Calculated properties

rev-vdW-DF2 gives Sb<sub>7</sub>PS<sub>12</sub> in No. 6 a formation energy per atom of -0.35 eV per atom.
HISS gives Zr<sub>5</sub>TaRu<sub>8</sub>Ga<sub>2</sub> in No. 10 ((100) in-plane biaxial strain of +2.4%) a density of states within about 0.4 eV of the Fermi energy of 0.242 states/eV per atom.
rVV10 gives C<sub>4</sub>H<sub>4</sub>GaI<sub>3</sub>N<sub>2</sub> in No. 2 ((001) in-plane biaxial strain of +0.8%) (remark: doubtful) a harmonic average of the effective mass of holes over crystal directions of 1.665 m0.
PET-OMat-S (machine-learned potential) gives Ni3Cu7 in C2/m an incompressibility of 162 GPa.
DFT (PBEsol) predicts that Cd<sub>2</sub>Mg<sub>5</sub>S<sub>4</sub>Se<sub>3</sub> in No. 160 has a harmonic average of the effective mass of holes over crystal directions of 0.456 m0.
DFT (PBEsol) predicts that Ti<sub>2</sub>Cu<sub>3</sub>Ni in No. 65 has a density of states within about 0.2 eV of the Fermi energy of 1.143 states/eV per atom, a Hill shear modulus of 32.32 GPa, an isotropic Young's modulus in the Voigt–Reuss–Hill (VRH) scheme of 90.46 GPa, a polycrystalline Poisson's ratio ν (Hill average) of 0.400, a polycrystalline longitudinal sound velocity of 5.067 km/s and a S-wave velocity of the polycrystalline material of 2.073 km/s.
PET-MAD-S 1.6 (machine-learned potential) gives WSi in No. 198 (+4.5% [111] uniaxial strain) a ΔE vs. the undeformed cell of 29.33 meV atom⁻¹ and a tension-positive uniaxial stress of 14.99 GPa.
PET-OMat-S (machine-learned potential) predicts that Sc<sub>2</sub>CuS in No. 63 has a formation energy per atom of -1.08 eV per atom.
DFT (PBEsol) gives Ta<sub>3</sub>Al in No. 123 (lattice fixed to that of V<sub>3</sub>Al) a C<sub>13</sub> of 343.0 GPa, a C<sub>33</sub> of 534.7 GPa, a C<sub>44</sub> of 154.4 GPa, a polycrystalline Poisson's ratio ν (Hill average) of 0.354, a polycrystalline longitudinal sound velocity of 5.876 km/s and a S-wave velocity of the polycrystalline material of 2.795 km/s.
HSE06+D3 predicts that C<sub>2</sub>H<sub>6</sub>N<sub>10</sub>O<sub>2</sub> in No. 2 ((001) in-plane biaxial strain of -2%) has a calculated VBM–CBM gap of 4.67 eV.
MACE-MPA-0 (machine-learned potential) predicts that Mn<sub>5</sub>Fe in No. 38 has an incompressibility of 232 GPa.
hybrid DFT (HSE06) predicts that Y<sub>3</sub>Cu<sub>2</sub>Au in No. 123 has a calculated VBM–CBM gap of 0.00 eV.
SevenNet-0 (machine-learned potential) gives Mg<sub>3</sub>Hg<sub>4</sub>Se<sub>2</sub>Te<sub>5</sub> in No. 160 (remark: without LO-TO splitting) a highest optical phonon frequency at Γ of 264 1/cm.
hybrid DFT (HSE06) predicts that wurtzite beryllium oxide in No. 186 (-2.4% [1-100] uniaxial strain) has a mean lateral strain ε<sub>lat</sub> of 0.481 %.
r2SCAN+D3(BJ) predicts that C<sub>18</sub>H<sub>12</sub>N<sub>2</sub>Se<sub>2</sub> in No. 5 (remark: doubtful) has an effective mass of electrons of 1.71 m0.
rev-vdW-DF2 gives CrAsSe<sub>4</sub> in No. 12 (spin spiral, turn angle 120°) a magnetic moment of 0.00 μB/atom.
PET-OMAD-S (machine-learned potential) gives rock-salt InAs in Fm-3m (on the lattice of InP) a Hill shear modulus of 30.59 GPa, an isotropic Young's modulus in the Voigt–Reuss–Hill (VRH) scheme of 84.04 GPa, a C<sub>11</sub> of 238.7 GPa, a C<sub>12</sub> of 47.19 GPa, a C<sub>44</sub> of 10.63 GPa and a polycrystalline Poisson's ratio ν (Hill average) of 0.374. In experiments on unstrained InAs (F-43m), the shear modulus is 30.5 GPa (isotropic average), the Young's modulus is 74 GPa and the Poisson's ratio is 0.28 (polycrystal).
rev-vdW-DF2 predicts that C<sub>15</sub>H<sub>10</sub>O<sub>2</sub> in No. 2 (pressurized to 3 GPa) has a calculated minimum direct band gap of 1.584 eV.
rev-vdW-DF2 gives CoAsO4 in P2/m a cell volume per atom of 10.6 A^3/atom.
DFT (r2SCAN) gives In3GaAs4 in I4/mmm (at 0.5 GPa) a change in cell volume of -0.672 %.
PBEsol+DMFT gives D019 MoIr<sub>3</sub> (-1.5% [1-100] uniaxial strain) a highest long-lived on-site d-electron moment in the paramagnetic (PM) phase of 0.090 μ_B, a max. d-shell μ<sub>inst</sub> of 1.757 μ_B and a mass enhancement factor of 1.033.
HISS gives C<sub>10</sub>H<sub>8</sub>N<sub>6</sub> in No. 4 (pressurized to 1.5 GPa) a calculated minimum direct band gap of 5.287 eV.
Hartree-Fock predicts that lanthanum tantalate in No. 88 (pressurized to 20 GPa) has a calculated VBM–CBM gap of 14.61 eV.
optB88-vdW predicts that In2SSe2 in Cc has a formation energy per atom of -0.60 eV per atom.